Simulation summary

crystal, space group, case, functional, remark, effective mass of electrons [m_0]
Rb3TaSeTe3, Cm, "Cm ordering, 47% unlike pairs", DFT-r2SCAN, -, 1.00
La2TaNbO8, C2, +0.8% (100) biaxial strain, DFT-HSE06, doubtful, 1.14
CH7F5N6O2S, P-1, at p = 3 GPa, mBEEF, -, 6.55
C16H4F6P2Se2, P-1, -, HSE06+D3, -, 3.82
Al4SiC4, P63mc, -1% (0001) biaxial strain, DFT-r2SCAN, -, 0.33
AgBC4N4, P-43m, uniaxially strained by -0.8% along [001], DFT-r2SCAN, -, 2.57
BaSrCa2Se8, P422, lattice fixed to that of BaSrCa2Te8, HLE17, -, 0.56
AuC2N3, Cmcm, -, DFT (LDA), -, 0.20